Simulation summary

We ran N12-SX on NiPtAl12 (P-1) and found that its density of states within about 0.4 eV of the Fermi energy is 0.270 states/eV per atom.

When Nb6Pd7 (R-3m) is calculated with HSE06, the density of states within about 0.4 eV of the Fermi energy is 0.867 states/eV per atom.

We ran rMS-RPBEl on SnTa3O8 (P2) and found that its density of states within about 0.4 eV of the Fermi energy is 0.371 states/eV per atom.

We ran r²SCAN on Be5Fe (F-43m) (spins alternating (111) planes) and found that its density of states within about 0.4 eV of the Fermi energy is 0.400 states/eV per atom, its maximum spin magnetic moment on a single atom is 2.194 μ_B and its energy difference E − E(FM start) is -45.51 meV per Fe atom.

We ran r²SCAN on GaCo6Fe5 (Cmmm) ([001]–[010] shear strain: +0.75%) and found that its density of states within about 0.4 eV of the Fermi energy is 0.274 states/eV per atom, its spin polarization ratio near the Fermi energy is 9.21 %, its maximum spin magnetic moment on a single atom is 3.092 μ_B, its strain energy is 0.298 meV/atom and its shear stress is 1.112 GPa.

When Al6N2P3Sb (Pm) is calculated with LDA, the density of states within about 0.4 eV of the Fermi energy is 0.091 states/eV per atom.

We ran PBEsol on Ni4Zr2HfGe4 (Immm) ([100] axis strained uniaxially by -0.5%) and found that its density of states within about 0.4 eV of the Fermi energy is 0.436 states/eV per atom, its strain energy is 0.255 meV/atom and its uniaxial normal stress (compression negative) is -1.136 GPa.

We ran r²SCAN on Nb8TaZr3 (R3m) (+1% biaxial strain parallel to (10-10)) and found that its density of states within about 0.4 eV of the Fermi energy is 1.463 states/eV per atom, its strain energy is 1.680 meV/atom and its mean biaxial stress (tension positive) is 1.365 GPa.

When FeCoPd4Ni10 (C2/m) (-0.5% uniaxial strain along [010]) is calculated with HSE06, the density of states within about 0.4 eV of the Fermi energy is 0.344 states/eV per atom, the spin polarization ratio near the Fermi energy is -41.10 % and the maximum spin magnetic moment on a single atom is 3.304 μ_B.

When Sn2AuCo3 (P-3m1) (AFM, alternating (11-20) planes) is calculated with PBEsol, the density of states within about 0.4 eV of the Fermi energy is 0.920 states/eV per atom, the maximum spin magnetic moment on a single atom is 0.466 μ_B and the total energy with respect to the ferromagnetically initialised solution is 5.53 meV per Co atom.

We ran PBEsol on Y8Te3 (R-3m) (pressure: 2 GPa) and found that its density of states within about 0.4 eV of the Fermi energy is 1.075 states/eV per atom.

We ran r2SCAN+rVV10 on In8CuCoNi2 (P422) (at the lattice parameters of Ni2AgCuIn8) and found that its density of states within about 0.4 eV of the Fermi energy is 0.573 states/eV per atom.

When Ag5Al6 (Immm) (at 1.5 GPa) is calculated with PBEsol, the density of states within about 0.4 eV of the Fermi energy is 0.317 states/eV per atom.

When Mn3P (I-4) ([001] axis strained uniaxially by +1.6%) is calculated with r²SCAN, the density of states within about 0.4 eV of the Fermi energy is 0.592 states/eV per atom, the spin polarization ratio near the Fermi energy is -21.09 % and the maximum spin magnetic moment on a single atom is 3.444 μ_B.

We ran rVV10 on Ni3Pt4 (R3) (ferromagnetically ordered) and found that its density of states within about 0.4 eV of the Fermi energy is 1.513 states/eV per atom, its spin polarization ratio near the Fermi energy is -41.82 % and its maximum spin magnetic moment on a single atom is 0.782 μ_B.

We ran HSE06 on Tl2SbBi (P-4m2) and found that its density of states within about 0.4 eV of the Fermi energy is 0.137 states/eV per atom.

When Sc4SbTe3 (Pmmm) is calculated with r²SCAN, the density of states within about 0.4 eV of the Fermi energy is 0.640 states/eV per atom.

We ran r2SCAN+D3(BJ) on MoV2WSe8 (Cm) (-1.6% biaxial strain parallel to (100)) and found that its density of states within about 0.4 eV of the Fermi energy is 0.373 states/eV per atom, its strain energy is 7.101 meV/atom and its mean biaxial stress (tension positive) is -3.625 GPa.

We ran LDA+SOC on Ge8SiC7 (P3m1) (pressure: 0.5 GPa) and found that its density of states within about 0.4 eV of the Fermi energy is 0.244 states/eV per atom.

We ran HSE06 on Al3VZr2 (R-3m) (ferromagnetically ordered) and found that its density of states within about 0.4 eV of the Fermi energy is 0.477 states/eV per atom, its spin polarization ratio near the Fermi energy is 3.92 % and its maximum spin magnetic moment on a single atom is 1.867 μ_B.

When Zr3WS4Se2Te2 (P3m1) is calculated with rev-vdW-DF2, the density of states within about 0.4 eV of the Fermi energy is 0.605 states/eV per atom.

We ran rVV10 on Ta2Pt2Se5Te3 (P3m1) and found that its density of states within about 0.4 eV of the Fermi energy is 0.472 states/eV per atom, its Hill-averaged shear modulus G_H is 22.27 GPa, its Hill-averaged Young's modulus is 56.47 GPa, its stiffness matrix element C11 is 113.1 GPa, its stiffness matrix element C12 is 33.58 GPa and its stiffness matrix element C13 is 24.51 GPa.

When Ga4ZnLiCo6 (I4/mmm) (-0.5% biaxial strain parallel to (100)) is calculated with PBEsol, the density of states within about 0.4 eV of the Fermi energy is 0.884 states/eV per atom, the strain energy is 0.612 meV/atom and the mean biaxial stress (tension positive) is -1.838 GPa.

When Mo3VSe4Te4 (Pm) is calculated with r²SCAN, the density of states within about 0.4 eV of the Fermi energy is 0.357 states/eV per atom.

When AsS (Cmc21) (at 4.5 GPa) is calculated with OFR2, the density of states within about 0.4 eV of the Fermi energy is 0.354 states/eV per atom.

When NiPt2Cr (I-4m2) is calculated with LDA, the density of states within about 0.4 eV of the Fermi energy is 1.230 states/eV per atom and the maximum spin magnetic moment on a single atom is 1.836 μ_B.

When Mo3Nb2Ta (I4/mmm) (I4/mmm ordered phase, 56% dissimilar pairs) is calculated with r²SCAN, the density of states within about 0.4 eV of the Fermi energy is 0.697 states/eV per atom and the ΔE relative to the P4/mmm configuration is 0.481 meV/atom.

We ran PBEsol on Ti3Re8Al (P3m1) (-3% biaxial strain in the (0001) plane) (remark: doubtful: the average over energy may be far from the value at the Fermi level itself, and can even change the other way) and found that its density of states within about 0.4 eV of the Fermi energy is 0.783 states/eV per atom.

When BaTa4C6 (P4/mmm) is calculated with SG4, the density of states within about 0.4 eV of the Fermi energy is 0.555 states/eV per atom.

We ran PBEsol on Al8Ni2Nb (Immm) (ε_biax = +4.5% in the (100) plane, all other strains zero) (remark: doubtful: the average over energy may be far from the value at the Fermi level itself, and can even change the other way) and found that its density of states within about 0.4 eV of the Fermi energy is 0.335 states/eV per atom.

We ran SCAN on Y2LaCaTe4 (Imma) (Imma ordered phase, 62% dissimilar pairs) and found that its density of states within about 0.4 eV of the Fermi energy is 0.529 states/eV per atom.

We ran r²SCAN on WNbC2 (Pmm2) ([100] axis strained uniaxially by +2%) and found that its density of states within about 0.4 eV of the Fermi energy is 0.507 states/eV per atom, its strain energy is 9.957 meV/atom and its uniaxial normal stress (compression negative) is 14.66 GPa.